PBE+D3(BJ) run on Ti2N2ClBr [Pmm2], 2D sheet, 1 monolayer finished: computed band gap = 0.60 eV
LDA (VWN) run on Al3TiO6 [R3] finished: computed band gap = 0.00 eV
HSE06@PBE run on InSbSTe2 [R3m], 2D sheet, 2-layer slab finished: computed band gap = 0.84 eV
optB88-vdW run on SnAgAuCu [F-43m] finished: computed band gap = 0.00 eV
rVV10 run on W2Mo3S3Se7 [Cm], sheet, 2 layers finished: computed band gap = 1.09 eV
HSE06@PBE run on MoSTe [Cm] finished: computed band gap = 1.22 eV
LDA run on CrTaN2 [Cm], (010) surface, 6.2 Å film (remark: not the ground state) finished: computed band gap = 0.00 eV
HSE06 run on Sc3GaIn2N6 [P31m] finished: computed band gap = 2.62 eV
PBE+D3(BJ) run on Sn2Hf2S3Te3Se2 [Pm] finished: computed band gap = 0.00 eV
HSE06@PBE run on ordered Cd0.5Zn0.5Te [I-42d], (1 1 0) facet, 11.1 Å slab finished: computed band gap = 2.25 eV
PBEsol run on Ni4Mn [I4/mmm], (1 1 0) facet, 5.1 Å slab (remark: doubtful) finished: computed band gap = 0.00 eV
PBE run on Cu2Al3 [P-3m1], (0001) surface, 10.1 Å film finished: computed band gap = 0.00 eV